Calculated properties

When W$_{3}$S$_{5}$Se (Cm, #8) (+2% biaxial strain in the (001) plane) is calculated with GFN1-xTB (tight binding), the strain energy is 9.704 meV/atom and the direction-averaged in-plane stress σ$_{ip}$ (positive for tension) is 4.368 GPa.
When Ga$_{2}$AlBAs$_{4}$ (P3m1, #156) (-3% uniaxial strain along [1-100]) is calculated with GFN1-xTB (tight binding), the strain energy is 5.366 meV/atom and the σ (uniaxial, tension positive) is -2.786 GPa.
When ordered CdS$_{0.5}$Se$_{0.5}$ (P3m1, #156) (+3% uniaxial strain along [0001], other dimensions held) is calculated with PBE+D3(BJ), the strain energy is 6.255 meV/atom and the σ (uniaxial, tension positive) is 2.530 GPa.
When FeMoAs2 (Pmn21) (-4.5% biaxial strain in the (100) plane) is calculated with PET-OMat-S (machine-learned potential), the strain energy is 41.68 meV/atom and the direction-averaged in-plane stress σ$_{ip}$ (positive for tension) is -8.535 GPa.
When tetragonal BaTiO$_{3}$ (+1% biaxial strain in the (001) plane) is calculated with GGA-PBEsol, the strain energy is 2.215 meV/atom and the direction-averaged in-plane stress σ$_{ip}$ (positive for tension) is 2.979 GPa.
When MgGeN$_{2}$ (R$\bar{3}$m, #166) (+0.8% uniaxial strain along [0001]) is calculated with GGA-PBE, the strain energy is 0.727 meV/atom and the σ (uniaxial, tension positive) is 3.216 GPa.
We ran MACE-MPA-0 (machine-learned potential) on Nb$_{3}$Ru$_{2}$Al$_{7}$ (Fmmm, #69) (-1.5% biaxial strain in the (100) plane, other dimensions held) and found that its strain energy is 8.274 meV/atom and its direction-averaged in-plane stress σ$_{ip}$ (positive for tension) is -5.707 GPa.
We ran PET-MAD-S 1.6 (machine-learned potential) on NiZnInBi (P3m1, #156) (+0.5% biaxial strain in the (0001) plane) and found that its strain energy is 0.409 meV/atom and its direction-averaged in-plane stress σ$_{ip}$ (positive for tension) is 0.636 GPa.